DFT results

trigonal SrTeWO6 [No. 143], on the lattice of BaTeWO6 by DFT (PBEsol) => elastic stiffness constant C33 51.43 GPa, elastic stiffness constant C44 21.72 GPa, νH 0.278, longitudinal wave velocity of the polycrystalline aggregate 3.735 km s⁻¹, vt (polycrystal) 2.071 km s⁻¹, Debye characteristic temperature from elastic data 272.1 K
rhombohedral Ba2LaTaO6 [No. 148], -1.5% biaxial strain in the (11-20) plane, other dimensions held by hybrid DFT (HSE06) (remark: doubtful: the cells may differ in a second way, such as a distortion that only some of them made, so their differences needn't come from the stated change) => shortest Ba–neighbor distance in the first coordination shell 2.646 Å, longest Ba–neighbour distance in the first coordination sphere 2.726 Å